Calculated properties

| formula | space group | method | remark | electronic thermal conductivity from the Wiedemann–Franz law at 300 K [W/mK] | B/G | longitudinal acoustic velocity [km s⁻¹] | sound velocity v_T (shear mode) [km s⁻¹] | average acoustic velocity [km s⁻¹] | Debye temperature (Θ_D) [K] | κ_min [W/mK] |
|---|---|---|---|---|---|---|---|---|---|---|
| YNiSi2 | R-3m | r2SCAN meta-GGA | metallic, and in good metals electrons carry most of the heat | 51 | 1.74 | 6.61 | 3.77 | 4.18 | 490 | 1.2 |